compound & symmetry & system & method & remark & result \\
\hline
cubic ordered Ga0.25Al0.75P & P-43m, No. 215 & H_i, chemically ordered alloy & HSE06 & a lower state may be missing & most positive stable charge state 1 e; q_min (lowest stable charge state) -1 e \\
tellurobismuthite (bismuth(III) telluride) & - & Fe_Bi & r2SCAN+rVV10 with HSE06 band edges & this method missed its lab check & most positive stable charge state 0.00 e; q_min (lowest stable charge state) -1 e \\
ordered Hf0.5Zr0.5O2 & Cmmm, No. 65 & Li_Zr & r2SCAN with HSE06 band edges & a further charge may be stable & most positive stable charge state 2 e; q_min (lowest stable charge state) -3 e \\
rhombohedral YOF & R-3m & Re on Y's site & HSE06 & the carriers may be the host's own; a charge may not be stable & most positive stable charge state 4 e \\
triclinic ordered GeSe0.25S0.75 & P-1, No. 2 & P_S, ordered-alloy cell, site 2i, Ge coordination number 3, mean interatomic distance to these Ge atoms 2.44 Å & r2SCAN+rVV10 with HSE06 band edges & this method missed its lab check & most positive stable charge state 0.00 e; q_min (lowest stable charge state) -1 e \\
cubic ordered Mg0.25Zn0.75Se & P-43m, No. 215 & Y_Zn, chemically ordered alloy & r2SCAN with HSE06 band edges & this method missed its lab check & most positive stable charge state 1 e; q_min (lowest stable charge state) 0.00 e \\
InAl3P4 & P-43m & Mo on Al's site, an ordered alloy & HSE06 & - & most positive stable charge state 1 e; q_min (lowest stable charge state) -1 e \\
orthorhombic PZO & Pbam, No. 55 & Nb_Pb, 4h lattice site, first shell of 8 O atoms, mean neighbour separation 2.73 Å & HSE06 & a further charge may be stable & most positive stable charge state 3 e; q_min (lowest stable charge state) -5 e \\
α-aluminium fluoride & R-3c, No. 167 & Au_i & HSE06 & a lower state may be missing; a further charge may be stable; this method missed its lab check & most positive stable charge state 2 e; q_min (lowest stable charge state) -1 e \\
tetragonal ordered Mg0.5Zn0.5Se & P-4m2, No. 115 & Pt_Mg, chemically ordered alloy & r2SCAN+rVV10 with HSE06 band edges & a charge may not be stable & most positive stable charge state 2 e \\
InAl3As4 & P-43m & interstitial Ta, an ordered alloy & DD-RSH-CAM & a lower state may be missing; this method missed its lab check & most positive stable charge state 2 e; q_min (lowest stable charge state) -1 e \\
monoclinic ordered In0.125Al0.875N & Cm, No. 8 & Ce_In, chemically ordered alloy & DD-RSH-CAM & a charge may not be stable; a further charge may be stable; not checked against measurements & most positive stable charge state 1 e \\
cubic ordered AlSb0.75As0.25 & P-43m, No. 215 & Nb_Al, chemically ordered alloy & DD-RSH-CAM & - & most positive stable charge state 1 e \\
cubic ordered Ga0.875Al0.125As & F-43m, No. 216 & Mn_Al, chemically ordered alloy & DD-RSH-CAM & a further charge may be stable; this method missed its lab check & most positive stable charge state 0.00 e; q_min (lowest stable charge state) -1 e \\
monoclinic BiSbTe3 & P2/m, No. 10 & C_Sb, chemically ordered alloy & DD-RSH-CAM & this method missed its lab check & most positive stable charge state 1 e; q_min (lowest stable charge state) -1 e \\
zinc-blende aluminium phosphide & F-43m, No. 216 & Ag_i & DD-RSH-CAM & a lower state may be missing; this method missed its lab check & most positive stable charge state 1 e; q_min (lowest stable charge state) 0.00 e \\